Calculated properties

Y2GeAs (Cmcm, no. 63)
functional: r2SCAN+rVV10
crystal density: 5.70 g/cm3
energy above the convex hull of competing phases: 20 meV atom⁻¹
energy of cohesion: 5.36 eV atom⁻¹
D(EF): 0.31 per eV per atom

HoY3O6 (Ia-3, no. 206)
functional: HSE06 hybrid DFT
remark: 4f levels left out
theoretical minimum direct band gap: 5.62 eV
theoretical E_gap with SO coupling: 5.59 eV

Sc5S2 (C2/c, no. 15)
functional: r2SCAN meta-GGA
surface energy γ of the lowest-energy face in its most stable termination: 0.92 J/m²
work function of the most stable termination of the lowest-energy surface: 2.63 eV

rock-salt GaTe (Fm-3m), (110) surface
functional: r2SCAN meta-GGA
workfunction: 4.66 eV

Ni4Si (Cmmm)
functional: r2SCAN meta-GGA
crystal density: 8.37 g/cm3
energy above the convex hull of competing phases: 25 meV atom⁻¹
energy of cohesion: 4.98 eV atom⁻¹
D(EF): 0.84 per eV per atom

full-Heusler Li2TlBi
functional: r2SCAN+rVV10
bulk elastic modulus: 33 GPa

ordered Mg0.5Hg0.25Cd0.25Te (I-42m, no. 121)
functional: an optimally tuned hybrid (PBE-based, with a spin-orbit correction)
theoretical energy difference ΔEg between the smallest direct and fundamental band gaps using the optimally tuned (OT) hybrid: 0.00 eV

In18VMo2O36 (P1, no. 1)
functional: r2SCAN meta-GGA
crystal density: 6.85 g/cm3
energy above the convex hull of competing phases: 59 meV atom⁻¹
energy of cohesion: 4.69 eV atom⁻¹

MgPd2In3 (Fd-3m, no. 227), (100) facet
functional: the study of adsorption in HSE06 (starting from r2SCAN's structures)
adsorption energy E_ads of C at the HSE06 level: 4.236 eV
HSE06 adsorption energy of CH3: 0.77 eV
ΔE_ads(C) − ΔE_ads(CH3) (HSE06): 3.46 eV

MnTi2O4 (Pnnm, no. 58)
functional: r2SCAN meta-GGA
bulk elastic modulus: 176 GPa

KNbTeO6 (P-31c, no. 163)
functional: a search for hops corrected in HSE06 (with a learned potential, which alone relaxed some or all structures)
HSE06-calculated migration energy Em of Cu_i along the easiest route: 0.372 eV

rhombohedral Ir3Te8, (11-20) facet
functional: r2SCAN+rVV10
workfunction: 4.92 eV